Simulation summary

| crystal | symmetry | case | theory | result |
|---|---|---|---|---|
| β-NaFeO2-type magnesium silicon nitride | - | conduction-band electrons | PBEsol on HSE06 bands | density of states mass of all valleys at 300 K 0.36 m_e; effective density of states at 300 K 0.55 ×10¹⁹ per cm³; modelled Seebeck coefficient at 1e18 per cm3 at 300 K -320 μV/K; modelled highest power factor at 300 K 8.5 μW/(cm K²); electronic permittivity 3.90; static permittivity 8.3 |
| CaSr2BaSb2O | I4mm | - | r2SCAN+rVV10 | rms displacement along one axis at 0 K (Ba) 0.041 Å; rms displacement along one axis at 0 K (Sr) 0.043 Å; rms displacement along one axis at 0 K (Ca) 0.060 Å; rms displacement along one axis at 0 K (Sb) 0.041 Å; rms displacement along one axis at 0 K (O) 0.062 Å |